DFT results

With HSE03, we obtain for ordered Sn0.5Ge0.5O2 (010) (P21/c) (9.3 Å thick layer) a computed bandgap of 3.1 eV.
Calculations on a slab model of the (001) surface of Nb (thickness: approx. 12 Å) with r²SCAN+rVV10 yield a density of states within about 0.2 eV of the Fermi energy of 1.206 states/eV per atom.